Calculated properties

dehydrated amorphous SiO₂ with strained, exposed Si sites and 1.4 free OH/nm², C atom (bonded to 3 H and N; C-N 1.50 Å) of intact adsorbed Hf(NEtMe)4, adsorbed at an areal density of 0.69/nm²; PBEsol ΔSCF on r²SCAN+rVV10 geometries (remark: its lab check passed, but had no case like this; one small patch, and a learned potential made the glass; the surface is metastable, as it has a lower form; at best metastable, as a reacted form is lower); carbon 1s ionisation energy referred to the adsorbate-free surface's vacuum level after calibration against a single measured line 291.53 eV